Task: estimate the HSE06 result for trigonal As3B2Ga2Sb [P3m1] (biaxially strained by -2% in the (10-10) plane).
Answer: density of states within about 0.2 eV of the Fermi level 0.112 states/eV per atom, energy relative to the unstrained cell 8.483 meV/atom and mean in-plane stress, positive in tension -4.133 GPa

Task: estimate the PBEsol result for hexagonal gallia [P63/mmc].
Answer: shear modulus (Hill average) 79.43 GPa, Young's modulus (Hill average) 210.8 GPa, elastic constant C11 319.7 GPa, elastic constant C12 214.6 GPa and elastic constant C13 110.4 GPa
Experimentally, Ga2O3 (β, C2/m) has a shear modulus of 88 GPa (298 K, Voigt average of measured single-crystal stiffnesses) and a Young's modulus of 261 GPa (single crystal, nanomechanical resonators).

Q: What does B1WC give for triclinic C4H12F4O2Se2Sn2 [P-1]?
A: The computed band gap is 4.78 eV.

Task: estimate the PBEsol result for tetragonal Ag2CoCu2 [I4/mmm] (biaxially strained by +2% in the (001) plane) (remark: doubtful).
Answer: magnetocrystalline anisotropy (positive for an easy axis) 0.020 meV/atom and magnetocrystalline anisotropy per volume (positive for an easy axis) 0.234 MJ/m³

Q: What does LDA give for Ag3SbO4 [P-43n] (remark: doubtful: it includes the strain energy of another functional's geometry)?
A: The formation energy is -0.62 eV/atom.

Task: estimate the r²SCAN result for Nb2Mo2AgCu3 [P4mm] (+0.8% biaxial strain in the (001) plane).
Answer: lattice constant a 3.296 Å, lattice constant c 11.33 Å, density 9.122 g/cm³, mean distance to the nearest neighbour 2.653 Å, shortest distance from Mo to its first shell of neighbours 2.612 Å and longest distance from Mo to its first shell of neighbours 3.296 Å

Task: estimate the r2SCAN-L result for tetragonal GeMn2W [P4/mmm] (biaxially strained by +0.75% in the (001) plane).
Answer: reflectance at 589 nm 63.83 %, refractive index at 589 nm 3.959, extinction coefficient at 589 nm 4.380, refractive index at 193 nm 1.511 and extinction coefficient at 193 nm 2.766

Task: estimate the HSE06+D3(BJ) result for triclinic C54H58Sn2 [P-1] (remark: doubtful: it includes the strain energy of another functional's geometry).
Answer: formation energy -0.02 eV/atom